Calculated properties

When Nd2CoGe2 (space group C2/m) is calculated with r²SCAN, the Nd 5d contribution to N(E_F) in states per eV per Nd atom is 0.52, the Co 3d contribution to N(E_F) in states per eV per Co atom is 0.82, the Ge 4s contribution to N(E_F) in states per eV per Ge atom is 0.016 and the Ge 4p contribution to N(E_F) in states per eV per Ge atom is 0.20.
We ran r2SCAN + SOC on CaBaB₂O₅ (space group P2₁/c) and found that its spin splitting of the valence band is 0.00 meV, its valence-band spin-splitting strength α_v is 0.00 eV Å, its spin-orbit-induced spin splitting in the conduction band is 0.00 meV and its conduction-band spin-splitting coefficient α is 0.00 eV Å.